DFT results

crystal; space group; case; method; remark; result
Pd2B; I4/mcm; -; BLYP; -; electronic density of states near the Fermi level (within about 0.4 eV) 0.403 states/eV per atom
LaOsAl₄; Pmma; -; r²SCAN; -; electronic density of states near the Fermi level (within about 0.4 eV) 0.386 states/eV per atom
ReSTe; Cm; -; HSE06; -; electronic density of states near the Fermi level (within about 0.4 eV) 0.187 states/eV per atom
NbW₂AlC₂; P6₃/mmc; -; PBEsol; doubtful: the average over energy may be far from the value at the Fermi level itself, and can even change the other way; electronic density of states near the Fermi level (within about 0.4 eV) 0.510 states/eV per atom
Pt₅NiAs; P4/mmm; -; HSE06; -; "electronic density of states near the Fermi level (within about 0.4 eV) 0.361 states/eV per atom; highest spin moment of any atom 1.663 μ_B"
CsCl-type CoSi; Pm-3m; spins alternating (110) planes; HSE06; -; "electronic density of states near the Fermi level (within about 0.4 eV) 0.254 states/eV per atom; highest spin moment of any atom 0.322 μ_B"
MnRhCoAl; P-42m; -; PBEsol; -; "electronic density of states near the Fermi level (within about 0.4 eV) 0.570 states/eV per atom; spin polarization around the Fermi energy 67.65 %; GH 102.1 GPa; VRH Young's modulus 263.4 GPa; maximum zone-centre vibrational frequency of the computational cell 378.2 cm^-1; highest spin moment of any atom 3.096 μ_B"
Ta2As2SO; P-1; -; r²SCAN; -; electronic density of states near the Fermi level (within about 0.4 eV) 0.347 states/eV per atom
FeCo₂Ni₉; P4/mmm; under 8 GPa; HSEsol; -; "electronic density of states near the Fermi level (within about 0.4 eV) 0.288 states/eV per atom; spin polarization around the Fermi energy -25.36 %; highest spin moment of any atom 3.414 μ_B"
AgIr₂Cu₂₁; P2/m; -; HSE12; -; electronic density of states near the Fermi level (within about 0.4 eV) 0.276 states/eV per atom
Ba₄Pd₄Li₃CuZn₄; R3m; -; PBEsol; -; "electronic density of states near the Fermi level (within about 0.4 eV) 0.518 states/eV per atom; GH 16.04 GPa; VRH Young's modulus 42.80 GPa; elastic constant C11 83.99 GPa; elastic constant C12 44.60 GPa; elastic constant C13 21.27 GPa"
TaCr₂AlC₂; P6₃/mmc; -; r²SCAN; -; "electronic density of states near the Fermi level (within about 0.4 eV) 0.331 states/eV per atom; spin polarization around the Fermi energy 9.57 %; GH 113.4 GPa; VRH Young's modulus 281.5 GPa; elastic constant C11 347.1 GPa; elastic constant C12 123.0 GPa"
Au8In2Bi; P-1; +0.8% biaxial strain in the (100) plane; OFR2; -; electronic density of states near the Fermi level (within about 0.4 eV) 0.324 states/eV per atom
FeCdGa₅; Ama2; -; GAM; -; electronic density of states near the Fermi level (within about 0.4 eV) 0.386 states/eV per atom
NiGe₂; Cmce; -; SCAN; -; electronic density of states near the Fermi level (within about 0.4 eV) 0.357 states/eV per atom
VFe₅S₈; Pm; -2.4% (001) biaxial strain; vdW-DF2; -; electronic density of states near the Fermi level (within about 0.4 eV) 0.733 states/eV per atom
Ti₁₅Al₆Bi₂As; Fmmm; -; HSE06; -; electronic density of states near the Fermi level (within about 0.4 eV) 0.523 states/eV per atom
Pd2SbTe3; P-3m1; -; rev-vdW-DF2; -; electronic density of states near the Fermi level (within about 0.4 eV) 0.504 states/eV per atom
Ge6Si5C3; Cm; -1% uniaxial strain along [001]; GFN1-xTB (tight binding); -; electronic density of states near the Fermi level (within about 0.4 eV) 0.078 states/eV per atom
WSn₄S₈Se₂; P3m1; -; HSE06; -; electronic density of states near the Fermi level (within about 0.4 eV) 0.080 states/eV per atom
GaB₅N₃As₃; Cm; at the lattice parameters of GaB₅N₃P₃; PBEsol; -; electronic density of states near the Fermi level (within about 0.4 eV) 0.162 states/eV per atom
Pb₅Si₄C₃; Pm; under 0.5 GPa; r²SCAN; -; electronic density of states near the Fermi level (within about 0.4 eV) 0.247 states/eV per atom
La₂Y₂PtCu₃; Cm; -; BEEF-vdW; -; electronic density of states near the Fermi level (within about 0.4 eV) 0.914 states/eV per atom
TaNb₂Co₂Al₇; Cm; uniaxial strain ∥ [010]: +1.5%, transverse dimensions constant; r²SCAN; -; "electronic density of states near the Fermi level (within about 0.4 eV) 0.620 states/eV per atom; ΔE vs. the undeformed cell 3.215 meV/atom; uniaxial stress (+ tensile, − compressive) 4.691 GPa"